{"compound": "NaCl-type tin(II) selenide", "system": "tungsten incorporated on the tin sublattice (W_{Sn}), substitution level 1/16", "method": "AM05", "remark": "doubtful: the moment doesn't fit the electron count, so bands are partly filled on this k-mesh", "calculated E_LUMO − E_HOMO [eV]": 0.000}
{"compound": "K5H4F", "space_group": "Immm", "method": "DFT (PBEsol)", "transverse sound velocity vt of the polycrystalline aggregate [km s⁻¹]": 2.679, "Debye temperature from elastic wave velocities [K]": 318.9}
{"compound": "Ti-Ga-Al compound TiGaAl", "space_group": "I41/amd", "method": "DFT (PBEsol)", "formation energy [eV per atom]": -0.48}
{"compound": "hexagonal yttrium disilicide", "system": "titanium incorporated on the silicon sublattice (Ti_{Si}), substitution level 1/24", "method": "r2SCAN meta-GGA", "DOS within ~0.4 eV of EF [states/eV per atom]": 0.493}
{"compound": "Ta-Ru-Ir-Co compound TaRu3IrCo3", "space_group": "P-4m2", "system": "neutral cobalt vacancy defect (Vac_{Co}) (next to 4 Co, 4 Ir and 4 Ru), 32-atom simulation cell, with respect to the elemental phases", "method": "r2SCAN+rVV10", "formation enthalpy [eV]": 1.76}
{"compound": "tungsten titanium oxide WTi2O6", "space_group": "C222", "system": "scandium incorporated on the tungsten sublattice (Sc_{W}), substitution level 1/4", "method": "r2SCAN meta-GGA", "substitution energy E_sub [eV]": -6.41}
{"compound": "Ag2AlGaSSe3", "space_group": "P1", "method": "mBJ", "energy at which optical absorption first reaches 10 per micrometre [eV]": 3.139, "reflectivity at 589 nm [%]": 19.99, "index of refraction n for 589 nm light": 2.617, "extinction coefficient at 589 nm": 0.016, "index of refraction n for 193 nm light": 2.389, "extinction coefficient at 193 nm": 1.556}
{"compound": "CrB-type manganese monoboride", "system": "zirconium incorporated on the manganese sublattice (Zr_{Mn}), substitution level 1/12", "method": "SOGGA", "remark": "doubtful: it includes the strain energy of another functional's geometry", "substitution energy E_sub [eV]": 1.26}
{"compound": "Be3HgS4", "space_group": "P-43m", "method": "r2SCAN+rVV10", "V/N [Å3/atom]": 16.9}
{"compound": "CuGePSe", "space_group": "R3m", "system": "(11-20) surface plane, 5.8 Å slab", "method": "DFT-LDA", "DOS within ~0.2 eV of EF [states/eV per atom]": 0.486}
{"compound": "Pd4Au3Al", "space_group": "I4/mmm", "system": "(100) surface, 4.1 Å film", "method": "r2SCAN meta-GGA", "avg. NN distance rNN [Å]": 2.602, "slab thickness d between the centres of the outermost atoms [Å]": 3.144, "shortest interatomic contact [Å]": 2.464}
{"compound": "K2AgAuTe2", "space_group": "P-6m2", "method": "DFT (PBEsol)", "min. optical phonon freq. at Γ (imag. as negative) [cm-1]": 32.25}
{"compound": "niobium tungsten sulfide NbW4S10", "space_group": "Cm", "system": "two-dimensional crystal, 1L nanosheet", "method": "r2SCAN+D3(BJ)", "work function [eV]": 5.89}
{"compound": "rubidium calcium trichloride (RbCaCl3)", "space_group": "R3c", "system": "neutral rubidium-on-calcium antisite (Rb_{Ca}), 40 atoms per supercell", "method": "optB88-vdW", "M_tot per cell [μ_B]": 0.957, "maximum local spin moment [μ_B]": 0.101}
{"compound": "Pb2CdSnTe4", "space_group": "R3m", "system": "(11-20) surface, 8.9 Å film", "method": "HSE06 hybrid DFT", "specific surface energy [J m-2]": 0.14}
{"compound": "Ga2SiS", "space_group": "I-42d", "system": "(110) surface plane, 11.7 Å slab", "method": "HISS", "calculated energy gap [eV]": 1.84}